First-principles data

HSE06 predicts that interstitial B in Zn4SeS3 (P-43m) (an ordered alloy) has a distance from the B atom to its nearest neighbour, S (charge +3) of 1.84 Å, a distance from the B atom to its nearest neighbour, S (charge +1) of 1.66 Å, a distance from the B atom to its nearest neighbour, S (charge 0) of 1.72 Å and a distance from the B atom to its nearest neighbour, S (charge -1) of 1.80 Å.

HSE06 predicts that the B$_{\mathrm{Sb}}$ defect in stibnite (Sb$_2$S$_3$) (substitutional on Wyckoff letter c (multiplicity 4), sulfur coordination number 6, mean neighbour distance 2.84 Å) has a distance from the B atom to its nearest neighbour, S (charge 0) of 1.83 Å, a displacement of the B atom from the lattice site (charge 0) of 1.14 Å, a distance from the B atom to its nearest neighbour, S (charge -2) of 1.78 Å and a displacement of the B atom from the lattice site (charge -2) of 1.39 Å.